With DD-r2SCAN, we obtain for W on Hf's site in HfO2 (Pca21) (net spin 2 μB at charge -2 and 1 μB at charge -3) (remark: one charge is never the lowest (negative U); such barriers missed their lab check, and real ones can be far lower) an electron capture barrier E_b (classical, CCD, initial charge state q = -2) of 0.00 eV and an E_b (Marcus), electron capture, q = -2 of 0.00 eV. With HSE06 hybrid DFT, we obtain for C on Al's site in alpha-Al2O3 (R-3c) (net spin 1 μB at charge 0 and 0 μB at charge -1) (remark: it has rearranged away from the named sites; such barriers missed their lab check, and real ones can be far lower) an electron capture barrier E_b (classical, CCD, initial charge state q = 0) of 0.03 eV, an E_b (Marcus), electron capture, q = 0 of 0.02 eV, a classical hole-capture energy barrier from the crossing of the configuration-coordinate curves, initial charge -1 of 0.92 eV and a ΔE_b for h⁺ capture (Marcus), initial charge state -1 of 0.51 eV. With HSE06 hybrid DFT, we obtain for F on O's site next to a vacancy of Ga in beta-Ga2O3 (C2/m) (on the Ga site with 4 O neighbours at a mean 1.84 Å and the O site with 3 Ga neighbours at a mean 1.91 Å, net spin 3 μB at charge +1 and 2 μB at charge 0, in a metastable form at charge 0) (remark: the spin is unsure; from an extrapolated curve; such barriers missed their lab check, and real ones can be far lower) an electron capture barrier E_b (classical, CCD, initial charge state q = +1) of 0.68 eV. Calculations on a P–Mg defect pair (P(C)–Mg(Si)) in 4H-SiC (on the quasi-cubic site of C and the quasi-cubic site of Si, net spin 2 μB at charge +1 and 1 μB at charge 0) with HSE06 hybrid DFT (remark: the spin is unsure; from an extrapolated curve; such barriers missed their lab check, and real ones can be far lower) yield a classical hole-capture energy barrier from the crossing of the configuration-coordinate curves, initial charge 0 of 0.01 eV. With HSE06 hybrid DFT, we obtain for a vacancy–B defect pair (Va(N)–B(Ga)) in wurtzite GaN (total magnetic moment 1 μB for q = +2 and 0 μB for q = +1, metastable configuration at q = +1) (remark: one charge is never the lowest (negative U); such barriers missed their lab check, and real ones can be far lower) an electron capture barrier E_b (classical, CCD, initial charge state q = +2) of 0.64 eV, an E_b (Marcus), electron capture, q = +2 of 0.61 eV, a classical hole-capture energy barrier from the crossing of the configuration-coordinate curves, initial charge +1 of 0.02 eV and a ΔE_b for h⁺ capture (Marcus), initial charge state +1 of 0.02 eV. With r2SCAN meta-GGA, we obtain for a H–O defect pair (H(i)–O(N)) in β-Si3N4 (P63/m) (nitrogen site having 3 silicon neighbours, mean distance 1.73 Å, excess of spin-up over spin-down worth 0 μB at charge +2 and 1 μB at charge +1) (remark: one charge is never the lowest (negative U); the pair isn't bound at some charges; the carrier changes its orbital on the way; from an extrapolated curve; such barriers missed their lab check, and real ones can be far lower) an electron capture barrier E_b (classical, CCD, initial charge state q = +2) of 0.02 eV, an E_b (Marcus), electron capture, q = +2 of 0.02 eV and a ΔE_b for h⁺ capture (Marcus), initial charge state +1 of 0.28 eV. Calculations on a vacancy–Ga defect pair (Va(O)–Ga(Hf)) in ordered Hf0.5Zr0.5O2 (Pc) (O site, 2 Hf + 1 Zr neighbours at a mean 2.11 Å, net moment 1 μB at charge +2 and 0 μB at charge +1) with HSE06 hybrid DFT (remark: the host also self-traps holes; such barriers missed their lab check, and real ones can be far lower) yield a classical hole-capture energy barrier from the crossing of the configuration-coordinate curves, initial charge +1 of 0.12 eV. With r2SCAN meta-GGA, we obtain for a vacancy–F defect pair (Va(Zn)–F(O)) in wurtzite ZnO (P63mc) (spin-polarized, total moment 2 μB at charge state +1 and 1 μB at charge state 0) (remark: one charge would lose its carrier to a band; depends on the cell's size; from an extrapolated curve; such barriers missed their lab check, and real ones can be far lower) an electron capture barrier E_b (classical, CCD, initial charge state q = +1) of 1.36 eV.